Calculated properties

bare Cu(111), surface Cu atom (bonded to 9 Cu, and to Si and I of the adsorbate; 0.1 Å above the adsorbate-free surface's top heavy atom; one of 2 alike) beside intact adsorbed SiH2I2, coverage 1.14 per nm²; r2SCAN+rVV10 (remark: partly dissociated, with a bond stretched by over 18%; at best metastable, as a reacted form is lower); minimum Cu–Cu bond length: 2.45 angstrom; max. Cu-Cu bond distance: 2.58 angstrom; Cu(surface)-Si(adsorbate) bond distance: 2.37 angstrom; Cu(surface)-I(adsorbate) bond distance: 2.94 angstrom